At the r2SCAN+U level, KCo2F6 [P42/mmc] shows a formation energy of -2.45 eV atom⁻¹. When BaO3Ti (P4mm) is measured, the formation enthalpy is -1647 kJ/mol (298 K). According to r2SCAN meta-GGA, cubic BaO$_3$Ti [I$\bar{4}$3m] has a formation energy of -3.40 eV atom⁻¹.